Simulation summary

DFT-PBE predicts that the (001) face of ZrTi2N3 in Immm (thickness t = 18.6 Å) has a DOS within ~0.2 eV of EF of 0.439 states/eV per atom.

DFT-PBEsol gives the (001) face of rocksalt scandium bismuthide (thickness t = 5.9 Å) a surface energy per unit area of 0.56 J/m².

WC gives the (001) face of potassium fluoride (KF) in Fm-3m (thickness t = 5.4 Å) (remark: doubtful: it includes the strain energy of another functional's geometry) a surface energy per unit area of 0.18 J/m².

DFT-PBEsol predicts that Y3InN4 in Pm-3m has a Γ-point frequency of the computational cell's topmost phonon branch of 429.3 cm^-1 and a ΔE_mix vs. Fm-3m YN and Fm-3m InN of 29.29 meV atom⁻¹.